Simulation summary

| compound | system | functional | remark | result |
|---|---|---|---|---|
| non-crystalline In–Ga–Zn oxide with [In]:[Ga]:[Zn] = 2:3:1 | Ga atom (bonded to 4 O; 3.13 Å from the defect) at an O vacancy holding one H (charge +1; as H on metal; the missing O was bonded to 1 In, 2 Ga and 1 Zn; nearest metals Ga at 1.8 Å, Zn at 2.2 Å, In at 2.4 Å, Ga at 3.1 Å and Zn at 3.5 Å) | DFT-r2SCAN | not checked against measurements; a learned potential made the glass; includes a lasting rearrangement of the glass; without the cell's charged background, about 0.2 eV higher per unit of positive charge; with the core hole its sign may differ | initial-state chemical shift of the Ga 1s binding energy from its mean in the defect-free film 0.43 eV; initial-state chemical shift of the Ga 1s XPS binding energy from the same atom's defect-free value 0.37 eV |
| La/Cl co-substituted polar orthorhombic ZrO2, La at 6.25% of the cation sublattice and Cl at 3.12% of the anion sublattice | no applied stress, random alloy modelled by one Zr30La2O62Cl2 SQS, single-domain, axis convention: 1 the longest axis, 3 parallel to P on the fluorite-referenced branch | DFT-PBEsol | not checked against measurements | second-order elastic constant C44 74 GPa; second-order elastic constant C55 77 GPa; second-order elastic constant C66 103 GPa |
| interstitially incorporated Mo in amorphous Al3O3N | energetically preferred site of each cell, arithmetic mean over cells | PBEsol on r2SCAN geometries | not checked against measurements; a learned potential made the glass | transition level ε(+4/+2) measured from the VBM 0.91 eV; transition level ε(+2/+1) measured from the VBM 1.75 eV; transition level ε(+1/0) measured from the VBM 2.56 eV |
| decomposition of chemisorbed or physisorbed CH3C(CH)C(CH)CH3 to surface-bound CH3C(C)C(CH)CH3 and H on Al/Ru-terminated RuAl(110) | - | rev-vdW-DF2 | not checked against measurements | reaction energy relative to isolated adsorbed species, without coadsorbate interactions -0.41 eV |